Compound	Theory	Eth,h [eV]
5 µm wurtzite AlGaN2 layer with a doping concentration of 1.2×10¹⁶ cm⁻³	Golden-rule ionisation rates on PBE orbitals with energies corrected to HSE06	5.57
WZ-GaN layer (thickness d = 10 µm, doping N = 6 × 10¹⁵ cm⁻³)	Golden-rule ionisation rates on PBE orbitals with energies corrected to HSE06	4.49
20 µm wurtzite AlGa3N4 layer with a doping concentration of 2.4×10¹⁶ cm⁻³	Golden-rule ionisation rates on PBE orbitals with energies corrected to HSE06	5.02
cubic (3C) AlN layer with a thickness of 10 µm and a doping density of 2 × 10¹⁵ cm⁻³	Golden-rule ionisation rates on PBE orbitals with energies corrected to HSE06	5.32
10 µm of 3C-Al2GaInN4, doped to 1e16 cm⁻³	Golden-rule ionisation rates on PBE orbitals with energies corrected to HSE06	3.95
cubic (3C) GaN layer with a thickness of 10 µm and a doping density of 8 × 10¹⁵ cm⁻³	Golden-rule ionisation rates on PBE orbitals with energies corrected to HSE06	4.15
10 um 3C-C with 7E15/cm3 doping	Golden-rule ionisation rates on PBE orbitals with energies corrected to HSE06	7.74
4H-SiC (thickness 40 µm, doping 2e15 cm⁻³)	Golden-rule ionisation rates on PBE orbitals with energies corrected to HSE06	4.32